| crystal | system | functional | remark | ¹⁷O quadrupolar coupling constant C_Q [MHz] |
|---|---|---|---|---|
| amorphous In-Ga-Zn-O (In:Ga:Zn = 2:3:1) | O atom (bonded to 2 In and 1 Ga; 2.71 Å from the defect) at an O vacancy holding one H (charge +1; as H on metal; the missing O was bonded to 1 In, 2 Ga and 1 Zn; nearest metals Ga at 1.8 Å, Zn at 2.2 Å, In at 2.4 Å, Ga at 3.1 Å and Zn at 3.5 Å) | HSE06 on r²SCAN geometries | such values missed their lab check; a learned potential made the glass; includes a lasting rearrangement of the glass | 5.24 |